ordered AlSb<sub>0.5</sub>P<sub>0.5</sub> (1 0 0) surface in #115 by r2SCAN+rVV10 → E<sub>surf</sub> 0.85 J m-2
ScNi<sub>4</sub>Au (3 3 1) surface in #216 by r2SCAN meta-GGA → E<sub>surf</sub> 2.14 J m-2
SrCaCrNbO<sub>6</sub> (1 0 -1) surface in #7 by r2SCAN meta-GGA → E<sub>surf</sub> 1.52 J m-2
CdBeSe<sub>2</sub> (1 0 0) surface in #33 by r2SCAN+rVV10 → E<sub>surf</sub> 0.51 J m-2